Calculated properties

A (0001)-oriented surface of Ti₄Al₃ (P6₃/m) (9.0 Å slab) was studied in r2SCAN meta-GGA, where its nearest-neighbor distance averaged over all atoms equals 2.721 angstrom, its height difference between the highest and lowest nuclei in the film equals 6.826 angstrom and its closest atom–atom distance equals 2.676 angstrom. A (112̄0)-oriented surface of InAu₂SbBi₂ (R3m) (4.7 Å slab) was studied in DFT (PBEsol), where its nearest-neighbor distance averaged over all atoms equals 2.780 angstrom, its height difference between the highest and lowest nuclei in the film equals 3.088 angstrom and its closest atom–atom distance equals 2.692 angstrom. Within r²SCAN+rVV10, an atomically thin sheet of CoI₃ (R3̄) (3 monolayers) is found to have a nearest-neighbor distance averaged over all atoms of 2.590 angstrom, a vertical height h between the lowest and highest atoms of 15.90 angstrom and a mean interlayer distance of 6.483 angstrom. The (110) surface of AlBiS2 (P2/c) (9.6 Å film) was studied in r2SCAN meta-GGA, where its nearest-neighbor distance averaged over all atoms equals 2.378 angstrom, its height difference between the highest and lowest nuclei in the film equals 9.806 angstrom and its closest atom–atom distance equals 2.185 angstrom. A (0001) thin film of Mg₄PdZn₂ (thickness ≈ 7 Å, indices referred to the ordered cell, In substituted for the outermost Mg) was studied in DFT (PBEsol), where its nearest-neighbor distance averaged over all atoms equals 2.757 angstrom, its vertical height h between the lowest and highest atoms equals 5.652 angstrom and its first-neighbor distance from a substitutional site to the film's host atoms equals 2.751 angstrom. Within r2SCAN meta-GGA, the (001) surface of WRh2 (I41/amd) (5.7 Å film) is found to have a nearest-neighbor distance averaged over all atoms of 2.680 angstrom, a height difference between the highest and lowest nuclei in the film of 3.772 angstrom and a closest atom–atom distance of 2.670 angstrom. Within r2SCAN meta-GGA, a (001)-oriented surface of Zr₂IrP (P2₁/m) (14.1 Å slab) is found to have a nearest-neighbor distance averaged over all atoms of 2.580 angstrom, a height difference between the highest and lowest nuclei in the film of 12.74 angstrom and a closest atom–atom distance of 2.480 angstrom. A (101̄1)-oriented surface of Ti₄C (R3̄m) (10.3 Å slab) was studied in r2SCAN meta-GGA, where its nearest-neighbor distance averaged over all atoms equals 2.337 angstrom, its height difference between the highest and lowest nuclei in the film equals 9.326 angstrom and its closest atom–atom distance equals 2.024 angstrom. Within HSE06 hybrid DFT, the (100) surface of In2Ga2AlAs5 (I-4m2) (6.2 Å film) is found to have a nearest-neighbor distance averaged over all atoms of 2.503 angstrom, a height difference between the highest and lowest nuclei in the film of 4.713 angstrom and a closest atom–atom distance of 2.448 angstrom. A (100)-oriented surface of MgZr₂In (I4/mmm) (10.9 Å slab) was studied in r2SCAN meta-GGA, where its nearest-neighbor distance averaged over all atoms equals 3.067 angstrom, its height difference between the highest and lowest nuclei in the film equals 8.933 angstrom and its closest atom–atom distance equals 3.020 angstrom. A (100)-oriented surface of CeRuSi₃ (I4mm) (4.1 Å slab) was studied in r2SCAN meta-GGA, where its nearest-neighbor distance averaged over all atoms equals 2.514 angstrom, its height difference between the highest and lowest nuclei in the film equals 2.267 angstrom and its closest atom–atom distance equals 2.365 angstrom. Within r2SCAN meta-GGA, a (010)-oriented surface of LaYIrGa (Amm2) (8.3 Å slab) is found to have a nearest-neighbor distance averaged over all atoms of 2.679 angstrom, a height difference between the highest and lowest nuclei in the film of 6.559 angstrom and a closest atom–atom distance of 2.521 angstrom. Within DFT (PBEsol), a (001)-oriented surface of AgCuO₂ (P2₁/c) (12.0 Å slab) is found to have a nearest-neighbor distance averaged over all atoms of 1.904 angstrom, a height difference between the highest and lowest nuclei in the film of 10.86 angstrom and a closest atom–atom distance of 1.802 angstrom. Within r2SCAN meta-GGA, a (010)-oriented surface of Mg₈Au₃Sn₂ (Cmmm) (13.7 Å slab) is found to have a nearest-neighbor distance averaged over all atoms of 2.790 angstrom, a height difference between the highest and lowest nuclei in the film of 13.70 angstrom and a closest atom–atom distance of 2.688 angstrom. Within DFT (PBEsol), a (100)-oriented surface of Fe₈Sn (I4/mmm) (11.3 Å slab) (remark: doubtful) is found to have a nearest-neighbor distance averaged over all atoms of 2.328 angstrom, a height difference between the highest and lowest nuclei in the film of 10.60 angstrom and a closest atom–atom distance of 2.220 angstrom. A (100)-oriented surface of Pt₃Ni (I4/mmm) (3.8 Å slab) was studied in DFT (PBEsol), where its nearest-neighbor distance averaged over all atoms equals 2.561 angstrom, its height difference between the highest and lowest nuclei in the film equals 1.828 angstrom and its closest atom–atom distance equals 2.553 angstrom. Within r2SCAN meta-GGA, a (110)-oriented surface of Fe₃PtNi₂ (P4/mmm) (3.6 Å slab) is found to have a nearest-neighbor distance averaged over all atoms of 2.460 angstrom, a height difference between the highest and lowest nuclei in the film of 2.058 angstrom and a closest atom–atom distance of 2.409 angstrom. A (101̄0)-oriented surface of GdCuIn (P6̄2m) (6.4 Å slab) was studied in DFT (PBEsol), where its nearest-neighbor distance averaged over all atoms equals 2.768 angstrom, its height difference between the highest and lowest nuclei in the film equals 4.957 angstrom and its closest atom–atom distance equals 2.692 angstrom. Within r2SCAN meta-GGA, the (11-20) surface of Fe2CoNi (R3m) (6.2 Å film) (remark: doubtful: the cells may differ in a second way, such as a distortion that only some of them made, so their differences needn't come from the stated change) is found to have a nearest-neighbor distance averaged over all atoms of 2.377 angstrom, a height difference between the highest and lowest nuclei in the film of 5.163 angstrom and a closest atom–atom distance of 2.264 angstrom. Within DFT (PBEsol), the (100) surface of In4AlP4As (I-4m2) (8.3 Å film) is found to have a nearest-neighbor distance averaged over all atoms of 2.482 angstrom, a height difference between the highest and lowest nuclei in the film of 7.006 angstrom and a closest atom–atom distance of 2.337 angstrom. Within r2SCAN meta-GGA, a (0001)-oriented surface of Y₂Pt₆P (R3̄m) (17.0 Å slab) is found to have a nearest-neighbor distance averaged over all atoms of 2.483 angstrom, a height difference between the highest and lowest nuclei in the film of 14.68 angstrom and a closest atom–atom distance of 2.340 angstrom. A (010)-oriented surface of cobalt pyrophosphate (P2₁/c) (4.8 Å slab) was studied in HSE06 hybrid DFT (remark: not the ground state), where its nearest-neighbor distance averaged over all atoms equals 1.621 angstrom, its height difference between the highest and lowest nuclei in the film equals 3.880 angstrom and its closest atom–atom distance equals 1.516 angstrom. A (001)-oriented surface of Au₅Zn₂Al₂ (C2/m) (10.4 Å slab) was studied in r2SCAN meta-GGA, where its nearest-neighbor distance averaged over all atoms equals 2.578 angstrom, its height difference between the highest and lowest nuclei in the film equals 8.399 angstrom and its closest atom–atom distance equals 2.505 angstrom. Within r2SCAN meta-GGA, a (112̄0)-oriented surface of Ta₄SnC₂P (P6̄m2) (6.5 Å slab) is found to have a nearest-neighbor distance averaged over all atoms of 2.273 angstrom, a height difference between the highest and lowest nuclei in the film of 5.419 angstrom and a closest atom–atom distance of 2.085 angstrom. Within DFT (PBEsol), a (100) film of BaYb2NiO5 (about 7 Å thick, with Co for the outermost Ni) is found to have a nearest-neighbor distance averaged over all atoms of 2.105 angstrom, a vertical height h between the lowest and highest atoms of 6.176 angstrom and a first-neighbor distance from a substitutional site to the film's host atoms of 1.919 angstrom. Within r2SCAN meta-GGA, a (100)-oriented surface of LaRhNiAl₂ (P4/nmm) (6.4 Å slab) is found to have a nearest-neighbor distance averaged over all atoms of 2.532 angstrom, a height difference between the highest and lowest nuclei in the film of 4.634 angstrom and a closest atom–atom distance of 2.354 angstrom. Within r2SCAN meta-GGA, the (001) surface of BaNiSi (Cmce) (7.5 Å film) is found to have a nearest-neighbor distance averaged over all atoms of 2.557 angstrom, a height difference between the highest and lowest nuclei in the film of 6.289 angstrom and a closest atom–atom distance of 2.126 angstrom. Within r2SCAN meta-GGA, the (11-20) surface of Ni2AgIn2 (P3m1) (6.4 Å film) is found to have a nearest-neighbor distance averaged over all atoms of 2.559 angstrom, a height difference between the highest and lowest nuclei in the film of 4.530 angstrom and a closest atom–atom distance of 2.472 angstrom. A (100)-oriented surface of Ta₄W (I4/m) (3.6 Å slab) was studied in r2SCAN meta-GGA, where its nearest-neighbor distance averaged over all atoms equals 2.655 angstrom, its height difference between the highest and lowest nuclei in the film equals 2.192 angstrom and its closest atom–atom distance equals 2.610 angstrom. Within HSE06 hybrid DFT, a (010)-oriented surface of KAuSe (Cmcm) (12.2 Å slab) is found to have a nearest-neighbor distance averaged over all atoms of 2.728 angstrom, a height difference between the highest and lowest nuclei in the film of 11.60 angstrom and a closest atom–atom distance of 2.424 angstrom. Within r2SCAN meta-GGA, a (101)-oriented surface of La₃Ag₂Zn (P4/mmm) (10.6 Å slab) is found to have a nearest-neighbor distance averaged over all atoms of 3.063 angstrom, a height difference between the highest and lowest nuclei in the film of 9.104 angstrom and a closest atom–atom distance of 2.957 angstrom. Within r2SCAN meta-GGA, a (110)-oriented surface of ordered Ta₀.₆₂₅Nb₀.₃₇₅ (P4/mmm) (9.3 Å slab) is found to have a nearest-neighbor distance averaged over all atoms of 2.750 angstrom, a height difference between the highest and lowest nuclei in the film of 6.909 angstrom and a closest atom–atom distance of 2.717 angstrom.